DFT results

MS-B86bl run on Al1 Ba1 Ga1 In6 (P4mm, No. 99) (remark: doubtful: the cell and its end members may not have kept one structure) finished: mixing energy relative to BaIn6Ga2 and BaIn6Al2 in the P4/mmm structure = 3.316 meV/atom